Simulation summary

According to DFT (PBEsol), Mg diffusion along the Σ5 (001) twist grain boundary in fcc Cu (remark: the same calculation in r2SCAN missed its lab check) has an energy of substitutional Mg above the most favourable Mg configuration there of 0.00 eV, an energy of substitutional Mg paired with an Cu-site vacancy, relative to the lowest-energy Mg state there of 0.23 eV and an E(Mg interstitial or interstitialcy) − E(most stable Mg state there) of 0.58 eV.